Simulation summary

When a free-standing 4.28 nm thick (010) film of TiSi2 (Cmcm) (31 atomic layers, both faces Si-terminated and cut 1.99 Å above the next Ti layer, 300 K, current along [100], by projection on atomic spheres) is calculated with DFT (r2SCAN), the ballistic conductance projected onto layer 7 from the top (Ti), normalised to the total is 6.3 %, the ballistic conductance projected onto layer 8 from the top (Si), normalised to the total is 0.5 %, the ballistic conductance projected onto layer 9 from the top (Si), normalised to the total is 0.5 %, the ballistic conductance projected onto layer 10 from the top (Ti), normalised to the total is 5.3 %, the ballistic conductance projected onto layer 11 from the top (Si), normalised to the total is 1.2 % and the ballistic conductance projected onto layer 12 from the top (Ti), normalised to the total is 5.7 %.